Computed values

Within TASK, V_O with added N near the a-HfO₂/a-InGa₃Zn₂O₈ interface (z = 5.8 Å into amorphous HfO₂, with z = 0 at interface 1) (remark: one site in one model; includes a wider rearrangement of the stack; the same calculation in HSE06 missed its lab check) is found to have a thermodynamic charge-state transition energy (+4/+2) measured from the valence band top of amorphous InGa₃Zn₂O₈ of 1.44 eV and a thermodynamic charge-state transition energy (+2/-1) measured from the valence band top of amorphous InGa₃Zn₂O₈ of 1.80 eV.
O vacancy in the vicinity of the a-InGa₃Zn₂O₈/a-Al₂O₃ interface (distance to interface 1 = 0.7 Å, in a-Al₂O₃, Al coordination number 3) was studied in TASK (remark: one site in one model; one charge is only metastable; the same calculation in HSE06 missed its lab check), where its thermodynamic charge-state transition energy (+1/0) measured from the valence band top of amorphous InGa₃Zn₂O₈ equals 2.75 eV.